{"formula": "TaNb2Mn3Co3Ga3", "sg": "Imm2", "xc": "DFT-LDA", "remark": "doubtful: it includes the strain energy of another functional's geometry", "enthalpy of mixing ΔH_mix from the F4̄3m end members TaMnCoGa and NbMnCoGa [meV per atom]": -0.268}